Calculated properties

| crystal | space group | system | theory | ΔH_f [eV/atom] |
|---|---|---|---|---|
| HgSb4Te7 | P-3m1, no. 164 | - | r2SCAN+D4 | -0.12 |
| yttrium disilicide (YSi2) | I4/mmm, no. 139 | - | r2SCAN meta-GGA | -0.28 |
| double perovskite Sr2HoTaO6 | - | - | DFT (PBEsol) | -3.27 |
| La3ScO6 | Ia-3, no. 206 | no spin | r2SCAN meta-GGA | -3.64 |
| kappa-phase Hf9W4Ni | - | - | r2SCAN meta-GGA | -0.15 |
| La3Te2S | P-3m1, no. 164 | - | r2SCAN+rVV10 | -2.03 |
| Pu8P4HCl8 | R3m | - | r2SCAN+rVV10 | -1.90 |
| carbon diselenide (CSe2) | Cmce, no. 64 | no spin | r2SCAN+rVV10 | 0.70 |
| ordered CuIn0.5Ga0.5Se2 | I-4, no. 82 | - | r2SCAN meta-GGA | -0.56 |
| ordered CdTe0.75S0.25 | P-43m, no. 215 | - | r2SCAN+rVV10 | -0.56 |
| LaBiTe | P4/nmm, no. 129 | - | r2SCAN meta-GGA | -1.42 |
| Sr7Mn4AlSb4O24 | P1, no. 1 | - | r2SCAN meta-GGA | -2.42 |
| CeNi2Si3 | I4/mmm, no. 139 | - | r2SCAN meta-GGA | -0.67 |
| Ca7Ge3N2 | Cmmm, no. 65 | - | r2SCAN meta-GGA | -0.86 |
| Li3YCu8 | R3m, no. 160 | - | r2SCAN meta-GGA | -0.10 |
| Li3Ni4Sn2 | P-3m1, no. 164 | - | r2SCAN meta-GGA | -0.19 |